DFT results

crystal, space group, system, method, remark, result
C12H14N2O2Se4, P21/c, -, rVV10, -, hole effective mass m_h* harmonically averaged over directions 2.885 m_e; Voigt–Reuss–Hill shear modulus 3.97 GPa; aggregate Young's modulus Y (VRH) 10.81 GPa; polycrystalline Poisson's ratio ν (Hill average) 0.360
C₅H₄N₂O₃Te₂, P1̄, -, r2SCAN+D4, -, hole effective mass m_h* harmonically averaged over directions 2.613 m_e
Li4CoSn2S7, C2, -, WC, doubtful: the result may owe much to the strain of another method's geometry, hole effective mass m_h* harmonically averaged over directions 4.000 m_e
C₆H₄N₂Se, P2₁/c, at 3 GPa, LDA, doubtful, hole effective mass m_h* harmonically averaged over directions 5.071 m_e